DFT results

Formula & Case & Functional & Remark & Result \\
\hline
(101)-oriented α-cristobalite SiO$_{2}$ with a single-silanol surface concentration of 4.9 × 10¹⁴ cm⁻² & surface O atom (bonded to Si, and to Si of the adsorbate; 0.3 Å below the adsorbate-free surface's top heavy atom) beside the adsorbed product of the step O-Si(OEt)3* → O-SiH(OEt)2* + MeCH=O (earlier: Si(OEt)4 binds at O-H and loses OEt as EtOH), coverage 0.61 per nm² & HSE06 ΔSCF on r²SCAN+rVV10 geometries & its lab check passed, but had no case like this; the product may have lower forms & O 1s BE (vs. E$_{vac}$ of the adsorbate-free surface, one-point calibration to experiment) 538.11 eV; ΔE$_{B}$(O 1s) relative to the substrate line 0.16 eV \\
hydroxyl-covered monoclinic HfO$_{2}$($\bar{1}$11) with OH densities of 2.3 nm⁻² (terminal) and 2.3 nm⁻² (bridging) & surface O atom (bonded to H and Hf, and to Cr of the adsorbate; accepting an H bond from O; 0.1 Å above the adsorbate-free surface's top heavy atom) beside the adsorbed product of the step Cr(CO)6 → Cr(CO)5* + CO, coverage 0.76 per nm² & PBEsol ΔSCF on r²SCAN+rVV10 geometries & its lab check passed, but had no case like this; the product may have lower forms & O 1s BE (vs. E$_{vac}$ of the adsorbate-free surface, one-point calibration to experiment) 536.55 eV; ΔE$_{B}$(O 1s) relative to the substrate line 1.20 eV \\
amorphous Al2O3 with 7.2 OH per nm² & surface O atom (bonded to 2 Al; accepting an H bond from N; 2.3 Å below the adsorbate-free surface's top heavy atom) beside reacted Zr(NEtMe)4 (turned into C12H33N4Zr (with H from the slab, on O)), coverage 0.45 per nm² & r²SCAN ΔSCF on r²SCAN+rVV10 geometries & its lab check passed, but had no case like this; one small patch, and a learned potential made the glass; the surface is metastable, as it has a lower form; other products may be lower & O 1s BE (vs. E$_{vac}$ of the adsorbate-free surface, one-point calibration to experiment) 535.29 eV; ΔE$_{B}$(O 1s) relative to the substrate line -0.74 eV; initial-state part of BE(O 1s) − BE(substrate O 1s) -0.53 eV; final-state contribution to the O 1s core-level shift relative to the substrate peak -0.21 eV \\